Simulation summary

According to DFT (r2SCAN), NaCd(CO3)2 (C2/c) has a total magnetic moment per atom of 0.10 μB/atom.
According to DFT (r2SCAN), YAu5 (F-43m) has an absorptive part of the interband relative permittivity at 3 eV of 8.7 and an absorptive part of the interband relative permittivity at 5 eV of 6.2.
At the DFT (r2SCAN) level, Sr6Si2O (P21/c) shows an electric field gradient Vzz at Si of 1.43 ×10²¹ V/m², a η of the EFG at Si of 0.71, an electric field gradient Vzz at O of 0.88 ×10²¹ V/m², a η of the EFG at O of 0.95, a size of the O NMR quadrupolar coupling CQ of 0.547 MHz and a highest nuclear quadrupole resonance frequency of oxygen of 0.146 MHz.
According to r2SCAN+rVV10, FrSnSe2S (P-1) has a formation energy from the elements of -0.82 eV per atom.
At the DFT (r2SCAN) level, AuHf4S8 (F-43m) shows a ratio of absorption cross-section to particle volume for a small sphere suspended in water at wavelengths of 400 to 700 nm of 8.0 μm²/μm³ and a ratio of absorption cross-section to particle volume for a small sphere suspended in water at wavelengths of 700 to 1350 nm of 2.1 μm²/μm³.
At the r2SCAN+rVV10 shifted to the HSE06 gap level, C10H8N2Se (P-1) shows an index of refraction at 589 nm for light polarized almost perpendicular to the ac-plane of 1.71, a RI at 589 nm (vibration direction 5° from a) of 1.99 and a refractive index (589 nm, 16° from c) of 2.15.
According to r2SCAN+rVV10 shifted to the HSE06 gap, Tl2ThCl6 (P21/c) has a long-wavelength refractive index of 1.89, a high-frequency relative permittivity of 3.57, a refractive index at 589 nm of 1.93, an optical birefringence (λ → ∞) of 0.011, a birefringence (λ = 589 nm) of 0.013 and an Abbe number Vd of 29.
At the r2SCAN+rVV10 level, AgGaSnS4 (I-4) shows an average atomic basin volume of silver from Bader analysis of 21.7 Å³, an average atomic basin volume of gallium from Bader analysis of 12.5 Å³, an average atomic basin volume of tin from Bader analysis of 18.4 Å³ and an average atomic basin volume of sulfur from Bader analysis of 28.2 Å³.
According to DFT (r2SCAN), Ni6Sn2P (P-62m) has a Ni 3d orbital occupancy per atom of 8.9, an occupied Ni 3d band center relative to the Fermi level of -2.37 eV, a Sn 5s orbital occupancy per atom of 1.4, an occupied Sn 5s band center relative to the Fermi level of -8.80 eV, a Sn 5p orbital occupancy per atom of 3.1 and an occupied Sn 5p band center relative to the Fermi level of -4.31 eV.
According to r2SCAN+rVV10, TlSmS2 (R-3m) has a Tl 6s orbital occupancy per atom of 1.9, an occupied Tl 6s band center relative to the valence band maximum of -4.52 eV, a Tl 6p orbital occupancy per atom of 0.9, a Sm 5d orbital occupancy per atom of 1.8, a S 3p orbital occupancy per atom of 4.7 and an occupied S 3p band center relative to the valence band maximum of -2.49 eV.
At the DFT (r2SCAN) level, TaV2N (C2/m) shows a volume per atom of 12.3 Å3/atom.
At the DFT (r2SCAN) level, ordered BaMg2Sn1.5Ge0.5 (P-4m2) shows a wavelength at the reflectance minimum of 700 nm and a reflectance at the dip minimum of 36 %.